First-principles data

Ru(0001) on HfO₂(001) (baddeleyite type) was studied in r2SCAN+rVV10, where its spacing equals 1.76 Å.
Within DFT-r2SCAN, a-P₂Zr₂O₉ in contact with Si (remark: a learned potential made the glass; this method failed its lab check) is found to have an insulator density of 3.295 g/cm³ and an insulator's optical permittivity of 2.894.
Within r2SCAN+rVV10, the ZrW₂(110)/RbHgF₃(110) interface (remark: this method failed a lab check: work of separation) is found to have a work of separation of 3.74 J/m².
Within r2SCAN with HSE06 band edges, the Zr₂Ni/GaN(0001̄) interface (remark: this method failed its lab check) is found to have an electron barrier of 0.02 eV and a hole barrier of 3.13 eV.
Within DFT-r2SCAN, the La₂Ni₃/InGaP₂(001) interface is found to have an interface energy of -2.22 J/m².
Within DFT-r2SCAN, Nb5Si3 on Si(111) is found to have an interface energy of 1.29 J/m².
crystalline W₃Ti on a-HfO₂, with 4.5 O/nm² at the interface was studied in DFT-r2SCAN (remark: a learned potential made the glass), where its work function of the parted electrode equals 5.238 eV and its unrelaxed work of separation equals 3.468 J/m².
the trigonal SiO₂(101̄0)/WC(112̄0) interface was studied in r2SCAN+rVV10 (remark: this method missed its lab check), where its electronic permittivity of the film along the normal equals 2.43.
Pm-3m Pd3Sn(110) on P21/c Ba3As14(010) was studied in r2SCAN+rVV10 with HSE06 band edges (remark: this method failed a lab check: a barrier's change between two metals on one substrate), where its electron barrier equals 1.18 eV and its hole barrier equals 0.58 eV.
a-Be₀.₇Mg₀.₃O in contact with GaN was studied in r2SCAN with hybrid band edges (remark: a learned potential made the glass; this method failed a lab check: barrier for electrons), where its electron barrier equals 2.514 eV.
the Ta₂Se(001)/CaIn₂P₂(0001) interface was studied in r2SCAN+rVV10 (remark: this method failed a lab check: work of separation), where its work of separation equals 0.97 J/m².
Within r2SCAN with HSE06 band edges, ZrN on Si(111) (remark: this method failed its lab check) is found to have an electron barrier of 0.83 eV and a hole barrier of 0.29 eV.